{"compound": "MgIr4Zn2Ga", "space_group": "P4/mmm", "system": "Si substituting for Ga, 1 in 4", "method": "PBEsol", "ΔE_sub [eV]": -1.2}